Calculated properties

Formula  Space group  Case  Method  Remark  Static dielectric constant ε_0  measured
Cs3TeO4H  No. 215  -  AM05  doubtful  7.8  -
Al2S2Se  No. 44  -  DFT (PBEsol)  doubtful  8.7  -
CdZnGeSe4  No. 82  -  DFT (PBEsol)  doubtful  11.9  -
MgSnAs2  No. 33  -  DFT (PBEsol)  doubtful  13.8  -
Ag2ZnSiTe4  I-4  -  DFT (PBEsol)  doubtful  13.5  -
Ca2CdZnTe4  No. 82  -  DFT (PBEsol)  -  9.1  -
ScZnRhO4  No. 74  +0.75% biaxial strain in the (100) plane  DFT (PBEsol)  doubtful  15.8  -
Y2GeO5  Cmc21  -  DFT (PBEsol)  -  14.2  -
Be4SO3  No. 38  +1% biaxial strain in the (001) plane  r2SCAN+D3(BJ)  -  9.0  -
Cu3TaS2Te2  No. 35  -3% uniaxial strain along [010]  DFT (PBEsol)  -  8.9  -
pyrite-type silica  -  at 6 GPa  r2SCAN meta-GGA  -  13.7  SiO2 (amorphous, silica glass) at ambient pressure: static permittivity = 3.8 (298 K)
LaLuCu2O2Te2  P4mm  -  DFT (PBEsol)  doubtful  21.2  -
GaPOS3  No. 1  -  DFT (PBEsol)  -  7.9  -
BeCdSe2  No. 122  -  r2SCAN+D4  -  9.4  -
K2TlInCl8  No. 82  at 2 GPa  r2SCAN meta-GGA  -  8.2  -
AgCd2AlS4  No. 121  -  DFT (PBEsol)  doubtful  9.2  -
RbHS (rubidium hydrosulfide)  No. 63  at 3 GPa  DFT (PBEsol)  -  6.2  -
Ba2SrWO6  Fm-3m  -  r2SCAN meta-GGA  -  91.6  -
wurtzite MgSe  P63mc  +2% biaxial strain in the (0001) plane, other dimensions held  PBEsol+D3(BJ)  -  7.4  -
KSnBr3 (potassium tin tribromide)  No. 161  -  DFT (PBEsol)  doubtful  45.0  -
In3GaTeSe2S  No. 6  -  DFT (PBEsol)  doubtful: it relaxed to a cell whose proportions differ from the given one's by over 8%  28.6  -
Ba4BiTe2Br  No. 139  -  r2SCAN+D4  doubtful  13.2  -
zinc-blende ZnS  F-43m  -  r2SCAN+D3(BJ)-ATM  -  8.4  static permittivity = 8.1 (zincblende)
Cs2MgSiS4  I-42m  -  DFT (PBEsol)  -  7.7  -